Computed values

Compound	Symmetry	Case	Method	Remark	Result
ZrSiC2	P63mc	-	PET-OMAD-S (machine-learned potential)	-	shear modulus (Hill average) 56.21 GPa; Young's modulus (Hill average) 151.0 GPa; elastic constant C11 260.1 GPa; elastic constant C12 99.40 GPa; elastic constant C13 103.8 GPa; elastic constant C33 312.4 GPa
NbMoS2Se2	P-6m2	(0001) biaxial strain, ε = -1.5%	PBE+D3(BJ)	-	volume 19 Å³/atom
V2WTa2C5	R-3m	-	r²SCAN+rVV10	doubtful: it includes the strain energy of another functional's geometry	formation energy -0.4 eV/atom
SrPb3	Pm-3m	(111) biaxial strain, ε = +1%	SCAN	-	density of states within about 0.2 eV of the Fermi level 0.338 states/eV per atom; energy relative to the unstrained cell 1.545 meV/atom; mean in-plane stress, positive in tension 0.772 GPa